DFT results

crystal	space group	theory	result
cubic plutonium dodecaboride	Fm-3m	r²SCAN	mean Bader charge (Pu) 1.67 e; mean Bader charge (B) -0.14 e
Sc5ZnIn4	P4/mmm	r²SCAN	mean Bader charge (Sc) 1.30 e; mean Bader charge (Zn) -1.39 e; mean Bader charge (In) -1.28 e
Na2GeOsO6	P1	r²SCAN	mean Bader charge (Na) 0.89 e; mean Bader charge (Ge) 2.49 e; mean Bader charge (Os) 2.54 e; mean Bader charge (O) -1.13 e
tetragonal Si2BP	I-42d	r²SCAN	mean Bader charge (Si) 2.00 e; mean Bader charge (B) -2.20 e; mean Bader charge (P) -1.81 e
orthorhombic Mg2NiIn3	Cmcm	r²SCAN	mean Bader charge (Mg) 1.48 e; mean Bader charge (Ni) -1.54 e; mean Bader charge (In) -0.47 e
orthorhombic TaNb2Rh	Ama2	r²SCAN	mean Bader charge (Ta) 0.55 e; mean Bader charge (Nb) 0.63 e; mean Bader charge (Rh) -1.82 e
hexagonal Mn4AuSiC2	P-6m2	r²SCAN	mean Bader charge (Mn) 0.93 e; mean Bader charge (Au) -0.63 e; mean Bader charge (Si) -0.38 e; mean Bader charge (C) -1.35 e
BaCaPCl	R3m	r²SCAN+rVV10	mean Bader charge (Ba) 1.36 e; mean Bader charge (Ca) 1.48 e; mean Bader charge (P) -1.95 e; mean Bader charge (Cl) -0.89 e
rhombohedral Mn3Sc3Se8	R-3m	r²SCAN	mean Bader charge (Mn) 1.19 e; mean Bader charge (Sc) 1.82 e; mean Bader charge (Se) -1.13 e
tetragonal nickel monoboride	I41/amd	r²SCAN	mean Bader charge (Ni) 0.28 e; mean Bader charge (B) -0.28 e
CrV3S6	P-1	r²SCAN	mean Bader charge (Cr) 1.37 e; mean Bader charge (V) 1.52 e; mean Bader charge (S) -0.99 e
orthorhombic SrNi10P6	Pnma	r²SCAN	mean Bader charge (Sr) 1.49 e; mean Bader charge (Ni) 0.13 e; mean Bader charge (P) -0.46 e
tetragonal ScHf4Ru5	P4/mmm	r²SCAN	mean Bader charge (Sc) 1.53 e; mean Bader charge (Hf) 1.58 e; mean Bader charge (Ru) -1.57 e
orthorhombic lithium orthogermanate	Cmcm	r²SCAN	mean Bader charge (Li) 0.89 e; mean Bader charge (Ge) 2.41 e; mean Bader charge (O) -1.49 e
orthorhombic ordered InTe0.75Se0.25	Pmn21	r²SCAN+rVV10	mean Bader charge (In) 0.71 e; mean Bader charge (Te) -0.66 e; mean Bader charge (Se) -0.89 e
orthorhombic YNiGe3	Cmmm	r²SCAN	mean Bader charge (Y) 1.68 e; mean Bader charge (Ni) -0.55 e; mean Bader charge (Ge) -0.38 e
monoclinic SrLaZnRuO6	Pc	r²SCAN	mean Bader charge (Sr) 1.63 e; mean Bader charge (La) 2.17 e; mean Bader charge (Zn) 1.40 e; mean Bader charge (Ru) 2.08 e; mean Bader charge (O) -1.21 e
tetragonal ScVRu2	P4/mmm	r²SCAN	mean Bader charge (Sc) 1.49 e; mean Bader charge (V) 1.04 e; mean Bader charge (Ru) -1.27 e
monoclinic silver tetrachloroaurate	C2/c	r²SCAN+rVV10	mean Bader charge (Ag) 0.63 e; mean Bader charge (Au) 0.84 e; mean Bader charge (Cl) -0.37 e
rhombohedral Ge3As2Se6	R-3m	r²SCAN+rVV10	mean Bader charge (Ge) 0.72 e; mean Bader charge (As) 0.60 e; mean Bader charge (Se) -0.56 e
tetragonal Ti4NbBi4	I4/m	r²SCAN	mean Bader charge (Ti) 1.09 e; mean Bader charge (Nb) -0.21 e; mean Bader charge (Bi) -1.04 e
orthorhombic Y2In3Sn3	Pmmm	r²SCAN	mean Bader charge (Y) 1.52 e; mean Bader charge (In) -0.35 e; mean Bader charge (Sn) -0.66 e
Hf2CAs	R3m	r²SCAN	mean Bader charge (Hf) 1.82 e; mean Bader charge (C) -2.21 e; mean Bader charge (As) -1.44 e
triclinic MgTi8O16	P1	r²SCAN+U	mean Bader charge (Mg) 1.74 e; mean Bader charge (Ti) 2.30 e; mean Bader charge (O) -1.26 e
orthorhombic TiIrSn	Pnma	r²SCAN	mean Bader charge (Ti) 1.38 e; mean Bader charge (Ir) -1.40 e; mean Bader charge (Sn) 0.01 e
orthorhombic W2RhPt	Cmmm	r²SCAN	mean Bader charge (W) 0.76 e; mean Bader charge (Rh) -0.56 e; mean Bader charge (Pt) -0.96 e
Co5InGa4	P4/mmm	r²SCAN	mean Bader charge (Co) -0.31 e; mean Bader charge (In) 0.32 e; mean Bader charge (Ga) 0.31 e
tetragonal Zr2Ni9Al	P4/mmm	r²SCAN	mean Bader charge (Zr) 1.57 e; mean Bader charge (Ni) -0.57 e; mean Bader charge (Al) 1.96 e
tetragonal Cu2InAlS4	I-4	r²SCAN	mean Bader charge (Cu) 0.53 e; mean Bader charge (In) 1.33 e; mean Bader charge (Al) 2.33 e; mean Bader charge (S) -1.18 e
monoclinic C6H3FeN2O5	C2/c	r²SCAN+rVV10	mean Bader charge (Fe) 1.93 e; mean Bader charge (C) 1.03 e; mean Bader charge (O) -1.22 e; mean Bader charge (N) -1.31 e; mean Bader charge (H) 0.20 e
hexagonal V6Sn2C	P-62m	r²SCAN	mean Bader charge (V) 0.64 e; mean Bader charge (Sn) -0.98 e; mean Bader charge (C) -1.87 e
orthorhombic Ho2Rh3Ge5	Ibam	r²SCAN	mean Bader charge (Ho) 1.67 e; mean Bader charge (Rh) -0.89 e; mean Bader charge (Ge) -0.14 e